{"compound": "Na3Ba2SrAsSb2", "space_group": "#38", "method": "HSE06", "energy of mixing from Na3Ba3AsSb2 and Na3Sr3AsSb2 in the P-62m structure [meV/atom]": 1.460}